DFT results

At the DFT-r2SCAN level, HfSnS₃O (space group Cm, #8) (remark: doubtful: the cell and its end members may not have kept one structure) shows a formation energy referenced to the P4̄21m phases of HfSnO₄ and HfSnS₄ of 50.57 meV/atom.